Calculated properties

LDA gives Ga₂Al₃Se₈ (C2/m) a ΔH_f of -0.72 eV/atom.

SevenNet-0 (machine-learned potential) gives Y₂Ni₂Te (P-6m2) a bulk modulus of 66 GPa.

rVV10 gives InGaO₃ (Cmc2₁) (-0.75% uniaxial strain along [100]) a strain energy of 0.402 meV atom⁻¹ and a uniaxial stress (+ tensile, − compressive) of -1.336 GPa.

PBEsol predicts that Zr3ZnC (Pm-3m) (remark: without LO-TO splitting) has a highest phonon wavenumber at q = 0 (without LO–TO splitting) of 631 1/cm.

optB88-vdW predicts that CdHgS₂ (P-4m2) (at 4 GPa) has a V/N of 24.9 Å³/atom.

PET-OMat-S (machine-learned potential) predicts that RbLiSnCl₆ (P312) (at 4 GPa) has a V/N of 25.7 Å³/atom.

rSCAN gives Ti₂Nb₂CN₃ (Imm2) a calculated band gap of 0.00 eV.

r2SCAN gives TaTiW₂ (P2/m) a room-temperature resistivity of 16.6 μΩ cm.

MACE-MPA-0 (machine-learned potential) gives MoNiAl2 (Fm-3m) a G_VRH of 59.70 GPa, a Hill-averaged Young's modulus of 160.2 GPa, an elastic stiffness c11 of 221.5 GPa, an elastic stiffness c12 of 141.7 GPa, an elastic stiffness c44 of 78.20 GPa and a Poisson's ratio (Voigt–Reuss–Hill average) of 0.341.

LAK predicts that TiW₂Ir (P4₂/mmc) (on the lattice of TiV2Ir) has a N(E) within ~0.2 eV of E_F of 0.846 states/eV per atom.

LDA gives Ta₂MoPt (Fm-3m) a V/N of 16.0 Å³/atom.

vdW-DF-C09 predicts that Na₂CaGeCl₆ (R3) (-2.25% biaxial strain in the (0001) plane, other dimensions held) has a calculated min. direct gap of 4.051 eV.